Computed values

When V2O (P-3m1) is calculated with HSE06, the electronic density of states near the Fermi level (within about 0.2 eV) is 0.384 states/eV per atom and the mean Fermi speed is 4.491 10⁵ m/s.
When TlFeCl6 (R-3, rhombohedral) (↑↑↓) is calculated with PBEsol, the net spin moment is 0.21 Bohr magnetons per atom.
When HoKSe2 (R-3m, rhombohedral) is calculated with r²SCAN+SOC, the net spin moment is 0.99 Bohr magnetons per atom.
When SbAlO3 (R3m, rhombohedral) is calculated with MS2, the calculated VBM–CBM gap is 3.21 eV.
We ran SevenNet-0+D3(BJ) (machine-learned potential) on HoSCl (Pmmn, orthorhombic) and found that its mean atomic volume is 25.5 Å³ per atom.
We ran PBEsol on Pt3S3TeSe2 (Cm, monoclinic) (-1.6% (001) biaxial strain) and found that its maximum first-shell S–neighbour separation r_max is 2.431 Å and its out-of-plane strain ε_⊥ for the (001) orientation is 0.223 %.
When Zr3TiSe8 (Cmmm, orthorhombic) is calculated with HSE06, the maximum first-shell Ti–neighbour separation r_max is 2.673 Å.
When Ga3Al2As5 (I-4m2, tetragonal) (+1.5% strain applied along the [100] axis) is calculated with HSE06 (remark: doubtful: the k-mesh, or the interpolation on it, may be too coarse), the calculated VBM–CBM gap is 1.71 eV. When Al0.40Ga0.60As (alloy, F-43m) is measured, the band gap is 1.92 eV (film, 296 K, band-edge photoluminescence peak energy, composition by AES).
When DyPdCu3Au (R3m, rhombohedral) is calculated with HSE06 (remark: doubtful), the electronic density of states near the Fermi level (within about 0.2 eV) is 0.389 states/eV per atom.
We ran HSE03 on FePb4 (P4/mcc, tetragonal) and found that its calculated VBM–CBM gap is 0.00 eV.
When strontium trisulfide (P-421m, tetragonal) is calculated with vdW-DF3-opt2, the elastic modulus C33 is 81.37 GPa, the elastic modulus C44 is 28.41 GPa, the ν_VRH is 0.235, the longitudinal sound speed in the polycrystalline material is 4.926 km s⁻¹, the transverse elastic wave velocity in the polycrystal is 2.899 km s⁻¹ and the Debye temperature Θ_D from the average sound velocity is 342.6 K.
When HgCu8 (I4/mmm, tetragonal) is calculated with r2SCAN, the electronic density of states near the Fermi level (within about 0.2 eV) is 0.290 states/eV per atom, the modulus of rigidity (Hill average) is 44.84 GPa, the Young's modulus E in the Hill approximation is 122.1 GPa, the elastic modulus C11 is 216.9 GPa, the elastic modulus C12 is 92.07 GPa and the elastic modulus C13 is 132.8 GPa.
When Mo2RuCo (P4/mmm) is calculated with WC, the electronic density of states near the Fermi level (within about 0.2 eV) is 0.904 states/eV per atom and the mean Fermi speed is 4.915 10⁵ m/s.
We ran rev-vdW-DF2 on P2Te3 (C2/m, monoclinic) (remark: doubtful: it relaxed to a cell whose proportions differ from the given one's by over 8%) and found that its lowest optical-branch frequency at the BZ center (negative for an imaginary mode) is 66.16 cm^-1.
When NbSn3SSe7 (P3m1, trigonal) is calculated with r²SCAN+D3(BJ)-ATM, the ΔE_f is -0.55 eV atom⁻¹.
We ran HSE12s on FeIr6Cu (P4/mmm, tetragonal) and found that its calculated VBM–CBM gap is 0.00 eV.